Computed values

Be2CuGaTe4 [I-42m] by HSE06 hybrid DFT => calculated band-gap energy 1.65 eV
Au2Se [P-3m1, #164] by r2SCAN meta-GGA => mean atomic volume 20.1 Å³/atom
CuNi7N2 [P4/mmm, #123] by r2SCAN meta-GGA => magnetic moment 0.31 μB/atom
Ni2Pd [P-3m1, #164], ε_biax = +1.5% in the (0001) plane by rSCAN (remark: doubtful: the run may have ended in a false, metastable or unconverged electronic or spin state) => density of electronic states g(E) within roughly 0.2 eV on either side of the Fermi level 0.991 states/eV per atom, mean Fermi velocity ⟨vF⟩ 3.103 10⁵ m/s, largest local magnetic moment (spin contribution) 0.001 Bohr magnetons
alpha-W, under uniaxial strain of -2.25% in the [111] direction, other dimensions fixed by WC => calculated band-gap energy 0.00 eV; vs expt.: unstrained W (Im-3m): band gap = 0 eV (a metal, no gap)
1T-ZrS2 by DFT-LDA => elastic tensor component C33 55.08 GPa, elastic tensor component C44 14.83 GPa, Poisson's ratio (Hill) 0.218
PbNiH6 [R-3m, #166], ε_biax = +2.4% in the (10-10) plane by GGA-PBEsol => mean atomic volume 8.9 Å³/atom
Pt4Co [I4/mmm, #139], ε_biax = -0.8% in the (001) plane by GGA-PBEsol => density of electronic states g(E) within roughly 0.2 eV on either side of the Fermi level 1.333 states/eV per atom, spin polarization P close to the Fermi level -8.72 %, largest local magnetic moment (spin contribution) 1.918 Bohr magnetons, element-resolved orbital moment for the most magnetic element 0.063 Bohr magnetons, average in-plane stress (tensile positive) -3.042 GPa
CdBa2Se2F2 [P-4m2, #115], shear strain of +3.6% between the [100] and [001] directions by Hartree-Fock => calculated lowest direct band-gap energy E_dir 9.262 eV
NiCu2 [P-3m1, #164] by vdW-DF2 => density of electronic states g(E) within roughly 0.2 eV on either side of the Fermi level 0.657 states/eV per atom, mean Fermi velocity ⟨vF⟩ 4.483 10⁵ m/s
Fe4Hf5Ge [P4/mmm, #123] by HSE06 hybrid DFT => calculated band-gap energy 0.00 eV
CrV6Ge [Pm-3, #200], under uniaxial strain of +1.2% in the [001] direction by GGA-PBEsol => mean atomic volume 12.8 Å³/atom